crystal; space group; theory; BTE-calculated LTC along the a axis at 300 K using r2SCAN [W/(m·K)]; b-axis lattice thermal conductivity at 300 K from the Boltzmann transport equation with r2SCAN [W/(m·K)]; κL,c(300 K) from DFT (r2SCAN) + phonon BTE [W/(m·K)]; κ-weighted median phonon MFP (r2SCAN, BTE, 300 K) [nm]; average lattice thermal conductivity κL at 300 K without isotope scattering (Boltzmann transport equation, r2SCAN) [W/(m·K)]; four-phonon contribution to the total scattering rate of heat-carrying phonons at 300 K (r2SCAN) [%]
Li2MgSi; P-43m; r²SCAN; 3.50; 3.50; 3.50; 13.5; 3.53; 11.7